DFT results

When outward fluorine transport at the WSi2(112) surface (tetragonal phase, Si termination) (subsurface (up to 2.15 Å deep) → surface, most stable site of each, for the weakest-bound F at 9.7 atoms/nm² (8/cell), others still adsorbed) is calculated with rev-vdW-DF2 (remark: not checked against measurements; a host atom moved far off its site; metastable, as a structure with a displaced host atom lies lower; a lower minimum on the inner side makes the barrier from there higher; the saddle leads to a state with a displaced host atom; the saddle leads to a state with another adatom moved), the rate prefactor (300 °C) is 5e+12 s⁻¹.